First-principles data

rhombohedral AlLaO3, oxygen monovacancy complexed with hafnium at the aluminum position, charge-state-specific ground-state geometry by DD-r²SCAN (remark: rough, as the host's stress is far from linear; not checked against measurements) -> rate of change with pressure of E_T − E_V for the (0/-1) level 5 meV/GPa, pressure coefficient of the energy separation from the (0/-1) level up to the CBM -14 meV/GPa